DFT results

HSE06 predicts that a pair made of a substitutional N dopant and a substitutional Se dopant in Si (charge 0, spin 1/2, about C3v symmetry, nucleus: Si with 4 Si at 2.35 to 2.37 Å, 3.75 Å from the atom with the most spin, mean of 6 alike) (remark: the cell is far too small for this state; sensitive to the k-mesh; the isotropic part lacks core polarization) has an isotropic hyperfine interaction with the ²⁹Si nucleus of -13.6 MHz and a ²⁹Si anisotropic hyperfine parameter b (with A∥ = a + 2b) of -0.59 MHz.